Simulation summary

K2TiSnO6 [P4mm], Zr substituting for Ti, 1 in 4 by GGA-PBEsol (remark: doubtful: the cells may be in different spin or electronic states, so their differences needn't come from the stated change) => density of states within about 0.4 eV of the Fermi level 0.759 states/eV per atom, spin polarisation near the Fermi level 12.21 %, net spin moment of the cell 0.504 μB, largest spin moment on one atom 0.467 μB
La2Ir3PdAl4 intermetallic [P-4m2, No. 115], neutral Al on the Pd site, pure-element reservoirs, 40-atom supercell by PET-MAD-S 1.6 (machine-learned potential) => formation energy 1.1 eV
PtNb2S4Se2 [C2/m, No. 12], two-dimensional structure, number of layers: 2 by HSE06+D3(BJ) => work function 5.4 eV
MgPtAu6 intermetallic [C2/m, No. 12], neutral Au on the Pt site, pure-element reservoirs, 32-atom supercell by GGA-PBEsol => formation energy 0.1 eV